HISS predicts that Ca2Ni (Cmcm) has a near-Fermi-level density of states (DOS, window half-width ≈ 0.2 eV) of 0.506 states/eV per atom.

r2SCAN+SOC gives the (001) Pd4Te surface (P-421c) (thickness t = 14.4 Å) a near-Fermi-level density of states (DOS, window half-width ≈ 0.2 eV) of 0.599 states/eV per atom.